Calculated properties

[r2SCAN+rVV10] restructured C54 TiSi₂(001) with 11.5 I nm⁻² adsorbed on the initially bare surface, 1.57 nm² surface cell (remark: a rebuilt layer, which a real surface needn't reach; from a provisional projection): mean I-Si ICOHP (added I bonded to 1 Si) = -5.02 eV, mean I-Si bond order ICOBI (added I bonded to 1 Si) = 0.89